First-principles data

1. Ru(acac)3 adsorbed on Ru(0001) precovered with 3.1 C2H5 per nm², 1.59 nm² cell, acac: acetylacetonate: rev-vdW-DF2 (remark: this method missed its lab check on clean surfaces) adsorption energy (negative values indicate binding) -2.63 eV, change in adsorption energy relative to the clean surface (positive = weaker binding) 0.52 eV